formula; space group; system; theory; remark; result
Ta3VSe6; P6322; -; r2SCAN+rVV10; the magnetic order is undecided; "largest local moment 1.96 μ_B; magnetization 0.00 T; magnitude of the spin polarization at the Fermi level 0.00 %; energy of the lowest non-ferromagnetic order relative to the ferromagnetic state -2 meV per magnetic atom"
TmIr3Ge7; #167; -; r2SCAN meta-GGA; -; "mass per unit volume 11.33 g/cm^3; formation energy ΔE_cp relative to the most competing phases 4 meV atom⁻¹; electronic density of states at the Fermi level N(E_F) 0.07 per eV per atom"
AgScSe2; #164; -; r2SCANh; without LO-TO splitting; highest phonon wavenumber at q = 0 (without LO–TO splitting) 274 cm⁻¹
Sc3Cu; Pnma; (100) surface; r2SCAN meta-GGA; -; specific surface energy 1.39 J/m²